Crystal  Case  Functional  Remark  c-axis longitudinal speed of sound under open-circuit conditions [km/s]
GaN (wurtzite), Zn content 8.33% and Zr content 8.33% of cation sites  (0001)-oriented film at +2% biaxial strain, single Ga40Zn4Zr4N48 special quasirandom structure  r²SCAN  not checked against measurements  7.31
wurtzite Al0.67Sc0.33N with Hf on 8.33% of the cation sites and C on 8.33% of the anion sites  stress-free, one quasi-random Al28Sc16Hf4C4N44 cell  r²SCAN+rVV10  -  7.69
wurtzite GaN with P on 2.08% of the anion sites  stress-free, Ga48PN47 cell  r²SCAN  not checked against measurements  8.09